## wurtzite aluminum nitride, boron substitutional on aluminum (BAl), charge +1, spin 1/2, about Cs symmetry, nucleus: N with 4 Al at 1.88 to 1.91 Å, 2.91 Å from the atom with the most spin, mean of 2 alike
r2SCAN on HSE06 geometries results
¹⁴N nuclear quadrupole coupling constant: 0.13 MHz
N↑ − N↓ in the atom's Voronoi cell: 0.044 electrons

## diamond cubic silicon, nitrogen-carbon pair (NSi–CSi), charge 0, spin 1/2, about C3v symmetry, nucleus: N with 3 Si at 1.83 Å, part of the defect, 3.56 Å from the atom with the most spin
HSE06 results
remark: sensitive to the k-mesh
¹⁴N nuclear quadrupole coupling constant: -3.35 MHz
η: 0.00
N↑ − N↓ in the atom's Voronoi cell: 0.008 electrons
net s-electron spin within the atom's projector augmented-wave sphere: 0.001 electrons
atomic p spin population ρp (PAW sphere): 0.001 electrons

## hexagonal gallium nitride, cobalt substitutional on gallium (CoGa), charge -1, spin 3/2, about C3v symmetry, nucleus: N with 4 Ga at 1.93 to 1.96 Å, 4.92 Å from the atom with the most spin, mean of 6 alike
r2SCAN on HSE06 geometries results
¹⁴N nuclear quadrupole coupling constant: -0.19 MHz
N↑ − N↓ in the atom's Voronoi cell: 0.005 electrons

## beta-silicon nitride in P63/m, No. 176, vacancy-boron pair (VN–BSi), charge +1, spin 1/2, on the N site with 3 Si at a mean 1.73 Å, about Cs symmetry, nucleus: N with 3 Si at 1.69 to 1.75 Å, 1.69 Å from the atom with the most spin
r2SCAN on HSE06 geometries results
remark: this charge is never the stable one
¹⁴N nuclear quadrupole coupling constant: -2.00 MHz
N↑ − N↓ in the atom's Voronoi cell: 0.081 electrons

## β-Ga2O3 in C2/m, interstitial N, charge +1, spin 1, about Cs symmetry, nucleus: N with 1 O at 1.22 Å and 2 Ga at 2.04 to 2.05 Å, part of the defect and with the most spin
r2SCAN on HSE06 geometries results
¹⁴N nuclear quadrupole coupling constant: 1.89 MHz
N↑ − N↓ in the atom's Voronoi cell: 1.050 electrons

## monoclinic HfO2 in P21/c, N on O's site next to a vacancy of O, charge 0, spin 1/2, on the O site with 4 Hf at a mean 2.20 Å and the O site with 3 Hf at a mean 2.08 Å, about C1 symmetry, nucleus: N with 4 Hf at 2.08 to 2.20 Å, part of the defect, 4.38 Å from the atom with the most spin
HSE06 results
remark: the sign means little, as η is near 1
¹⁴N nuclear quadrupole coupling constant: 0.70 MHz
η: 0.99

## sinoite (disilicon dinitride oxide), zinc substitutional on silicon (ZnSi), charge -1, spin 1/2, about C1 symmetry, nucleus: N with 2 Si at 1.73 Å and 1 Zn at 2.03 Å, with the most spin
r2SCAN on HSE06 geometries results
¹⁴N nuclear quadrupole coupling constant: 4.37 MHz
N↑ − N↓ in the atom's Voronoi cell: 0.709 electrons

## A-type lanthanum oxide, nitrogen substitutional on oxygen (NO), charge 0, spin 1/2, on the O site with 6 La at a mean 2.73 Å, about D3d symmetry, nucleus: N with 6 La at 2.76 to 2.77 Å and 6 O at 3.14 to 3.15 Å, part of the defect and with the most spin
r2SCAN on HSE06 geometries results
¹⁴N nuclear quadrupole coupling constant: 6.19 MHz
N↑ − N↓ in the atom's Voronoi cell: 0.886 electrons

## cubic indium oxide, nitrogen-nitrogen pair (NO–NO), charge +1, spin 1/2, about C2 symmetry, nucleus: N with 1 N at 1.40 Å and 3 In at 2.22 to 2.30 Å, part of the defect and with the most spin, mean of 2 alike
r2SCAN on HSE06 geometries results
¹⁴N nuclear quadrupole coupling constant: -3.87 MHz
N↑ − N↓ in the atom's Voronoi cell: 0.436 electrons

## HZO in Pc, No. 7, nitrogen in an interstitial position (N(i)), polar orthorhombic phase, Hf and Zr in alternate (001) planes, charge -2, spin 1/2, about C1 symmetry, nucleus: N with 1 O at 2.05 Å, 2 Zr at 2.11 to 2.27 Å and 2 Hf at 2.11 to 2.46 Å, part of the defect and with the most spin
r2SCAN on HSE06 geometries results
remark: this charge is never the stable one
¹⁴N nuclear quadrupole coupling constant: 4.60 MHz
N↑ − N↓ in the atom's Voronoi cell: 0.630 electrons

## rutile SnO2 in P42/mnm, N on O's site, charge 0, spin 1/2, about C2v symmetry, nucleus: N with 3 Sn at 2.10 to 2.11 Å, part of the defect and with the most spin
r2SCAN on HSE06 geometries results
¹⁴N nuclear quadrupole coupling constant: 4.26 MHz
N↑ − N↓ in the atom's Voronoi cell: 0.922 electrons

## alpha-quartz silica, fluorine-nitrogen pair (F(i)–N(O)), charge +1, spin 1/2, about C1 symmetry, nucleus: N with 1 F at 1.33 Å and 2 Si at 1.84 to 1.85 Å, part of the defect and with the most spin
PBEsol on HSE06 geometries results
remark: the sign means little, as η is near 1
¹⁴N nuclear quadrupole coupling constant: 6.23 MHz

## 4H-silicon carbide, nitrogen-nitrogen pair (N(i)–N(i)), 4H polytype, charge -1, spin 1/2, about C1 symmetry, nucleus: N with 1 C at 1.38 Å and 3 Si at 1.80 to 2.01 Å, part of the defect and with the most spin
r2SCAN on HSE06 geometries results
remark: this charge is never the stable one
¹⁴N nuclear quadrupole coupling constant: -3.71 MHz
N↑ − N↓ in the atom's Voronoi cell: 0.353 electrons

## α-alumina, nitrogen-nitrogen pair (NO–NO), charge +1, spin 1/2, about C1 symmetry, nucleus: N with 1 N at 1.42 Å and 3 Al at 1.86 to 2.01 Å, part of the defect, 1.42 Å from the atom with the most spin
PBEsol on HSE06 geometries results
remark: the sign means little, as η is near 1
¹⁴N nuclear quadrupole coupling constant: -4.88 MHz